Computed values

compound & symmetry & case & theory & remark & ΔH_f [eV atom⁻¹] & expt. \\
\hline
Pt3RhAl4 & R3 & - & PET-OMat-S (machine-learned potential) & - & -1.03 & - \\
CaI2 & Pnnm & - & LDA & doubtful: it includes the strain energy of another functional's geometry & -1.95 & CaI2 (P-3m1): formation enthalpy = -533.5 kJ/mol (single crystal, 298 K) \\
Zr2SnBaO6 & Pmm2 & - & WC & - & -3.12 & - \\
Al3In2P4As & R3m & - & LDA & doubtful: it includes the strain energy of another functional's geometry & -0.40 & - \\
Hg2Sb2Te5 & P-3m1 & 43% unlike-species pairs, P-3m1 ordering & PET-MAD-S 1.6 (machine-learned potential) & - & -0.09 & - \\
ZrMoSiN & R3m & - & MACE-MPA-0 (machine-learned potential) & - & -0.56 & - \\
GaInCoLa & Cmmm & - & rSCAN & doubtful: it includes the strain energy of another functional's geometry & -0.37 & - \\
cubic CsGeI3 & - & - & LDA & doubtful: it includes the strain energy of another functional's geometry & -1.12 & - \\
Ca2Hg3Si & R-3m & - & PBE & - & -0.22 & - \\
BiInLiCl & P-6m2 & - & PET-MAD-S 1.6 (machine-learned potential) & - & -0.43 & - \\
Zr2InNaO6 & P4/mmm & - & PBEsol & - & -2.42 & - \\
Sb4NI & P3m1 & - & rev-vdW-DF2 & - & 0.23 & - \\
Sc2Ni2N3Cl3 & P-6m2 & - & SevenNet-l3i5 (machine-learned potential) & - & -0.62 & - \\
BiTl & Pm-3m & - & PBEsol & - & 0.06 & - \\
AlGa2N3 & P3m1 & 33% unlike-species pairs, P3m1 ordering & LDA & doubtful: it includes the strain energy of another functional's geometry & -1.26 & - \\
MoZrHf2N4 & P-6m2 & 14% unlike-species pairs, P-6m2 ordering & PET-OMAD-S (machine-learned potential) & - & -1.28 & - \\
Ga3N2As & P63mc & - & SevenNet-l3i5 (machine-learned potential) & - & -0.13 & - \\
AlAg6Sb & Pmm2 & - & LDA & doubtful: it includes the strain energy of another functional's geometry & -0.01 & - \\
AuFeSe2 & Amm2 & - & SevenNet-0 (machine-learned potential) & - & 0.09 & - \\
NbGaC2 & P63mc & - & MACE-MPA-0+D3(BJ) (machine-learned potential) & - & 0.41 & - \\
TiNb3N2 & Imm2 & - & PET-OMat-S (machine-learned potential) & - & -0.94 & - \\
delafossite CuLaO2 & - & - & PBE+D3 & - & -2.23 & - \\
defect chalcopyrite Ga2CdS4 & - & - & PBE & - & -0.68 & - \\
Hg2PCl & R3m & - & PBE+D3(BJ) & - & -0.11 & - \\